Calculated properties

[GGA-PBE] WMoTe4 (Pmmn), sheet, 2 layers: electron affinity = 3.1 eV
[PBE+D3] GaInO3 (No. 148), (0001) surface plane, 9.4 Å film: valence band maximum below the vacuum level = 6.5 eV
[HSE] SiC (No. 156), N substitutional on C (N_C) (site 4 of 5), 5% N: computed largest gap near E_F = 2.031 eV, computed HOMO-LUMO gap = 0.000 eV [experiment: undoped SiC (phase not stated): band gap = 3.26 eV]
[GGA-PBEsol] Ru2LaP2 (No. 139), (101) surface plane, 7.5 Å film: average nearest-neighbor distance = 2.459 angstrom, slab thickness between the outermost nuclei = 6.415 angstrom, separation of the closest pair of atoms = 2.265 angstrom